First-principles data

Formula & Symmetry & System & Theory & Remark & Result \\
\hline
α-cristobalite SiO2(101) with 4.9 single silanols per nm² & - & C atom (in C6H17HfN2; bonded to 3 H and N; 3.9 Å above the adsorbate-free surface's top heavy atom) of the adsorbed product of the step O-Hf(NEtMe)3* + H2 → O-HfH(NEtMe)2* + HNEtMe (earlier: Hf(NEtMe)4 binds at O-H and loses NEtMe as HNEtMe), coverage 0.61 per nm² & PBEsol ΔSCF on r2SCAN+rVV10 geometries & not checked against measurements; the product may have lower forms & carbon 1s core-electron binding-energy shift relative to C bonded to 3 H and N in gaseous Hf(NEtMe)4, averaged over 4 such atoms -0.09 eV \\
clean amorphous InGaZnO$_4$ after addition of HCl at 12.0 nm⁻² & - & recoil ejection of Ga(OH2) from the surface, kick along the outward normal to the group Ga(OH2) as a whole, which has 4 Ga-O bonds to the surface and whose Ga lies 6.90 Å below the highest atom, 1.16 nm² cell at 0 K, one trajectory after a recoil of 20.41 eV, the departing fragment being the kicked atoms with any ligands that hung on them, less any that have broken away & r2SCAN molecular dynamics & may be off, as the trajectory didn't conserve energy well; a learned potential made the glass & perpendicular kinetic energy of the ejecting fragment, t = 8 fs 18.34 eV; perpendicular kinetic energy of the ejecting fragment, t = 16.69 fs 13.97 eV; perpendicular kinetic energy of the ejecting fragment, t = 25.59 fs 10.42 eV; perpendicular kinetic energy of the ejecting fragment, t = 36.77 fs 8.11 eV; perpendicular kinetic energy of the ejecting fragment, t = 50.63 fs 6.25 eV; perpendicular kinetic energy of the ejecting fragment, t = 63.56 fs 5.64 eV \\
an extra He atom in amorphous TaN & - & mean over cells, most stable site half filled in equilibrium with ideal He gas & RPBE on rescaled r2SCAN geometries & not checked against measurements; a learned potential made the glass & gas pressure at 25 °C as log₁₀(p/bar) 21.5; gas pressure at 100 °C as log₁₀(p/bar) 18.4; gas pressure at 400 °C as log₁₀(p/bar) 12.8 \\
reaction TiCpCl3* → TiCl3* + (Cp)* on Al-terminated γ-TiAl(110) precovered with 5.8 C2H5 per nm² & - & 1.37 nm² cell & r2SCAN+rVV10//rev-vdW-DF2 & the same calculation in rev-vdW-DF2 missed its lab check on clean surfaces' barriers; the surface itself rearranges; the energy of spin polarization is rev-vdW-DF2's; the layer rearranges into a higher form than its reference, and a lower one may exist; may include a further rebuilding of the surface; only an estimate, as no saddle converged; the slab's lower magnetic state isn't used; it binds differently on the clean surface; the clean surface's value is doubtful & change in transition-state energy from the clean surface, with both energies relative to the gas 3.25 eV \\
trimolybdenum silicide & Pm$\bar{3}$n & V_Mo–He complex, He next to 2 Mo and 4 Si & r2SCAN & not checked against measurements & binding energy of interstitial helium to the vacancy excluding ZPE (positive for attraction) 4.19 eV; interstitial He–vacancy binding energy including zero-point energy (positive = attractive) 4.20 eV \\
the reaction Zn(C2H5)2* → Zn(C2H5)* + C2H5* on Rh(111) precovered with 9.9 F per nm² & - & 1.01 nm² cell & RPBE//rev-vdW-DF2 & only an estimate, as no saddle converged; a reactant or product has no intact minimum & apparent activation barrier, referenced to the gas-phase reactant -1.60 eV \\
bare Si(001)-2×1 & - & band of the symmetric Si-Cl stretch of Cl bonded to Si (mixed with the motion of the slab's own bonds; Ge-Si stretch of Si bonded to three Cl and Ge; the lower in wavenumber of 2 such; one mode per cell) at the reacting site after the step SiHCl3(g) → SiCl3* + H* (at the two atoms of one dimer (bare Si and bare Ge)), 2.4 nm² cell & rev-vdW-DF2 & the product may have lower forms & average interatomic distance in the bonds that stretch 2.067 Å \\
HBr(ads) → Br(ads) + H(ads) on Mo(321) with 7.2 Br atoms per nm² preadsorbed & - & 1.11 nm² cell & rev-vdW-DF2 & this method missed its lab check on clean surfaces' barriers; the saddle is mainly another motion than the bond's breaking & activation energy (E$_a$) relative to the adsorbed reactant state 0.13 eV; E$_a$ of the reverse step, with the products adsorbed apart as the reference 2.23 eV \\
SnO$_2$:Br (P42/mnm, 1.04% of O sites, [Br] = 5.7×10²⁰ cm⁻³) & - & periodic array of neutral dopants, at the undoped r2SCAN lattice, site symmetry mm2, no spin-orbit coupling & r2SCAN & not checked against measurements; another form is close in energy, and other methods may prefer it & Fermi level referenced to the CBM in the charged, jellium-compensated undoped cell with as many conduction electrons 0.900 eV \\
bare Al(111) surface & - & O atom (bonded to 3 Al of the surface) of reacted N2O (split into N2 (with no bond to the surface) and O (on Al)), coverage 0.91 per nm² & r2SCAN+rVV10 & other products may be lower & O–Al(surf) bond length 1.84 Å; vertical position with respect to the top non-H surface atom prior to adsorption 0.8 Å \\
silicon-rich a-SiN:H ([H] = 13 at.%, cell composition Si$_{52}$N$_{56}$H$_{16}$) & - & reaction Si-H + HBr → Si-Br + H2 of one molecule with one Si-H bond, at one 1.48 Å bond picked as typical, with the attacked Si bonded to 1 H, 2 N and 1 Si, and the leaving H to 1 Si & PBE0-D3(BJ) on r2SCAN+rVV10 geometries & the glass is a bond-switching model & calculated Γ-point band gap of the cell before the molecule is introduced 4.09 eV; calculated supercell band gap at Γ in the product state 4.09 eV \\
post-reactive complex in the gas-phase reaction of GaHF$_2$ with H$_2$ to give GaH$_2$F and HF & - & singlet & r2SCAN-D4//ωB97X-D3(BJ) & not checked against measurements & relative enthalpy at 298 K (vs. separated reactants) 30.7 kJ/mol \\
SiH$_3$Cl* dissociation to SiH$_3$* + Cl* on the (111) face of Si-terminated NiSi$_2$ carrying 7.8 CO per nm² & - & 1.15 nm² cell & harmonic transition-state theory on rev-vdW-DF2 & this method missed its lab check on clean surfaces' barriers; the surface itself rearranges; the layer rearranges into a lower form than its reference; an adsorbed state may be short-lived; the layer has a lower arrangement that the search missed; counts from the reactant's rearranged layer; the top may be too high, as its layer is in a higher form than the reactant's; the layer is metastable & log10(k$_f$/s⁻¹) at 200 °C -0.4; log10(k$_f$/s⁻¹) at 300 °C 1.7; log10(k$_f$/s⁻¹) at 400 °C 3.2 \\
monoclinic HfO2 & P21/c & Al on Hf's site next to Ti on Hf's site, charge 0, spin 1/2, about C1 symmetry, nucleus: Al with 6 O at 1.85 to 2.10 Å, part of the defect, 2.1 Å from the atom with the most spin & DD-PBE0 on HSE06 geometries & a lower, rearranged state exists & ²⁷Al nuclear quadrupole coupling constant (NQCC) 6.64 MHz; Voronoi spin population of the atom -0.007 electrons \\
W(NtBu)2(NMe2)2 adsorbed on bare Cu2O(111) & - & coverage 0.81 per nm², intact & rev-vdW-DF2//r2SCAN+rVV10 & not checked against measurements & electronic adsorption energy ΔE$_{ads}$, exothermic negative -2.84 eV \\
β-trisilicon tetranitride & P6$_3$/m & hafnium incorporated on the silicon sublattice, charge -2, no free-carrier scattering, 1e20 defects/cm³ & r2SCAN + T-matrix and Boltzmann transport & this method missed its lab check on dopants that give free carriers; this method makes the pure crystal's conductivity far too high & mean inverse phonon lifetime at 2 THz from the defect mass difference alone 6.0 ns⁻¹; mean inverse phonon lifetime at 3 THz from the defect mass difference alone 79 ns⁻¹; mean inverse phonon lifetime at 4 THz from the defect mass difference alone 350 ns⁻¹; mean inverse phonon lifetime at 6 THz from the defect mass difference alone 150 ns⁻¹; mean inverse phonon lifetime at 8 THz from the defect mass difference alone 84 ns⁻¹; mean inverse phonon lifetime at 12 THz from the defect mass difference alone 71 ns⁻¹ \\
amorphous In-Ga oxide (In:Ga = 1:2) & - & O atom (neighbours Ga at 1.85 Å (which has 5 O), Ga at 1.91 Å (6 O), In at 2.07 Å (6 O)), defect-free, quenched sample 1, 1 eV broadening, energy scale calibrated to ZnO's measured peak & r2SCAN with a full core hole & such values missed their lab check; a learned potential made the glass & oxygen K-edge absorption peak energy (5th of 5 peaks) 544.8 eV \\
α-Al2O3 & R-3c & C on Al's site next to Cl on O's site, charge +1, spin 1/2, about C1 symmetry, nucleus: O with 1 C at 1.40 Å and 3 Al at 1.95 to 2.18 Å, 1.4 Å from the atom with the most spin & HSE06 & - & N$_p$↑ − N$_p$↓ in the atom's PAW sphere 0.027 electrons \\
6-layer stack of WS$_2$ in AbA BcB AbA BcB CaC AbA stacking & - & sites lettered from the bottom, anions in capitals & rev-vdW-DF2 with spin-orbit coupling & not checked against measurements & proportion of the conduction-band-edge state localised in layer 5 from the bottom 6 %; proportion of the conduction-band-edge state localised in layer 6 from the bottom 1 % \\
AlN$_2$Ti & I4$_1$/amd & antimony interstitial, an ordered alloy & r2SCAN & not checked against measurements; it pushes an atom of N off its site & Sb defect formation energy (reference: elemental bulk Sb) 14.63 eV \\
reaction Ru(dmbd)(CO)3* → Ru(dmbd)(CO)2* + CO* on Ru(0001) precovered with 3.8 NH per nm² & - & 1.59 nm² cell, dmbd: 2,3-dimethylbutadiene & harmonic transition-state theory on RPBE//rev-vdW-DF2 & a ligand is bound by another atom than usual; may be too fast, as any rise to the separated fragments isn't counted & log10(k$_f$/s⁻¹) at 200 °C 11.3; log10(k$_f$/s⁻¹) at 300 °C 11.6; log10(k$_f$/s⁻¹) at 400 °C 11.9 \\
am-In$_2$O$_3$ & - & O atom (neighbours In at 2.10 Å (which has 4 O), In at 2.17 Å (5 O), In at 2.24 Å (6 O), In at 2.41 Å (5 O); 2.57 Å from the defect) at an O vacancy (charge +2; the missing O was bonded to 3 In; nearest metals In at 2.2 Å, In at 2.4 Å, In at 2.6 Å, In at 3.0 Å and In at 3.4 Å) & r2SCAN with a full core hole & such values missed their lab check; a learned potential made the glass & O K-edge absorption onset shift relative to the same atom without the defect -0.11 eV; O K-edge NEXAFS centroid shift referenced to the same atom without the defect 0.01 eV \\
the aqueous cleavage of the Si-N bond of Si(OH)3-NHSi(OH)3 (a cluster model of silicon nitride) by HO2⁻ (keeping its O-O bond) & - & 3 further explicit waters, etchant at 1 mol/L, associative path & ωB97M-V/SMD//B3LYP-D4 & this method missed its lab check & Gibbs free energy of the reactant complex relative to the separated reactants at 25 °C -17.1 kJ/mol; ΔG‡(TS1) vs. separated reactants (Si–O formation, 25 °C) 19.8 kJ/mol; ΔG(INT1, adduct) at 25 °C relative to separated reactants 1.2 kJ/mol; Gibbs free energy of the second transition state (H transfer) relative to the separated reactants at 25 °C 32.1 kJ/mol; Gibbs free energy of the second intermediate (adduct) relative to the separated reactants at 25 °C -6.4 kJ/mol; free energy at 25 °C of the third activated complex (cleavage of the Si-N bond) with the separated reactants taken as zero 4.1 kJ/mol \\
a-InZnO (In:Zn = 2:1) & - & Zn atom (bonded to 4 O; 3.60 Å from the defect) at an O vacancy with one H 3.7 Å away (charge -1; as H on metal; the missing O was bonded to 1 In and 2 Zn; the metals nearest to the vacant site are Zn at 1.7 Å, In at 1.8 Å, Zn at 1.8 Å, Zn at 3.0 Å and In at 3.4 Å) & LAK on r2SCAN geometries & such values missed their lab check; a learned potential made the glass; it may ionize in a larger cell; metals trap two of the electrons, and in HSE06 such forms are almost never as stable as charge +1 & electric quadrupole interaction constant C_Q(⁶⁷Zn) -29.2 MHz \\
reaction Hf(CpH)(NH2)* → Hf(CpH)* + NH2* on Hf/N-terminated HfN(100) & - & - & r2SCAN+rVV10//rev-vdW-DF2 & the same calculation in rev-vdW-DF2 missed its lab check & activation energy (E$_a$) relative to the adsorbed reactant state 1.30 eV \\
the reaction IrCp(CO)2* → Ir(CO)2* + (Cp)* on Ir(211) precovered with 7.7 O per nm² & - & 1.82 nm² cell & harmonic transition-state theory on r2SCAN+rVV10//rev-vdW-DF2 & the same calculation in rev-vdW-DF2 missed its lab check on clean surfaces' barriers; the barrier may be too high, as the path starts above the reactants' lowest state; no saddle was found on the path; may be too fast, as any rise to the separated fragments isn't counted & log₁₀ of the reaction probability per gas-surface collision at 300 °C, without blocking by the layer 0.0 \\
the gas-phase dissociation Zr(NH2)3(NMe2) → Zr(NH2)2(NMe2) + NH2 & - & - & CCSD(T)//ωB97X-D3(BJ) & not checked against measurements & bond cleavage energy at 0 K 4.23 eV \\
ordered Hf$_{0.5}$Zr$_{0.5}$O$_2$ & Pc & defect pair of aluminum incorporated on the zirconium sublattice and lanthanum incorporated on the zirconium sublattice, polar orthorhombic phase, Hf and Zr in alternate (001) planes, charge -1, spin 1/2, about C1 symmetry, nucleus: O with 1 O at 2.09 Å, 2 Hf at 2.14 to 2.21 Å and 1 Zr at 2.15 Å, with the most spin & HSE06 & this charge is never the stable one & ¹⁷O isotropic hyperfine coupling constant -85.1 MHz; ¹⁷O dipolar hyperfine coupling T (A∥ = a$_{iso}$ + 2T) -82.0 MHz; quadrupolar coupling constant χ of oxygen-17 -8.15 MHz; asymmetry of the EFG tensor 0.24; Voronoi spin population of the atom 0.509 electrons; s contribution to the site's PAW-sphere spin magnetisation 0.014 electrons \\
am-Ga$_2$O$_3$ & - & O atom (bonded to 3 Ga at 1.82 to 2.02 Å), defect-free, quenched sample 8 & LAK on r2SCAN geometries & such values missed their lab check; a learned potential made the glass; the sign means little, as η is near 1 & NQCC C_Q for ¹⁷O -4.58 MHz \\
dissociation of adsorbed CH$_3$I into CH$_3$* and I* on Al-terminated Ni$_2$Al$_3$(10$\bar{1}$1) & - & - & harmonic transition-state theory on optB88-vdW//rev-vdW-DF2 & the same calculation in rev-vdW-DF2 missed its lab check on barriers & log10(k$_f$/s⁻¹) at 200 °C 9.9; log10(k$_f$/s⁻¹) at 300 °C 10.4; log10(k$_f$/s⁻¹) at 400 °C 10.8; common logarithm of the rate constant of the back reaction in s⁻¹ per site, at 300 °C and unit coverages -10.7; log10 of the reactive sticking coefficient at 300 °C 0.0 \\
a-GaZnO (Ga:Zn = 1:1) & - & O atom (bonded to 4 Zn; 2.83 Å from the defect) at an O vacancy (charge +2; the missing O was bonded to 2 Ga and 2 Zn; nearest metals Ga at 1.9 Å, Zn at 2.2 Å, Zn at 2.3 Å, Ga at 3.3 Å and Zn at 3.6 Å) & r2SCAN & not checked against measurements; a learned potential made the glass; includes a lasting rearrangement of the glass; without the cell's charged background, about 0.2 eV higher per unit of positive charge; with the core hole its sign may differ & initial-state O 1s binding energy relative to the average for oxygen in the defect-free film -0.22 eV; change in the atom's initial-state O 1s binding energy on introducing the defect 0.17 eV \\
the aqueous cleavage of the Si-O bond of Si(OH)3-OSO2OH (a cluster model of SiO2 in sulfuric acid) by water (helped by NH3) & - & 3 further explicit waters, etchant at 1 mol/L, associative path & PBE0-D3(BJ)/SMD//B3LYP-D4 & this method missed its lab check & Gibbs free energy barrier at 25 °C (largest rise from the reactants or any preceding minimum) 36.4 kJ/mol; log10 of the reaction rate per bond in 1/s from the Eyring equation at 25 °C with 1 M etchant 6.4 \\